{"formula": "Al3P2As", "sg": "#156", "case": "uniaxially strained by +1% along [0001]", "xc": "PBE+D3(BJ)", "volume [Å3/atom]": 21.2}